PET-OMat-S (machine-learned potential) run on CoAgBi6 (R-3), on the lattice of CoAgSn6 finished: elastic constant C44 = 21.24 GPa, Voigt-Reuss-Hill Poisson ratio ν_VRH = 0.445, longitudinal wave speed c_L in a polycrystal = 3.062 km s⁻¹, v_t (polycrystal) = 0.963 km s⁻¹, θ_D from elastic constants = 112.0 K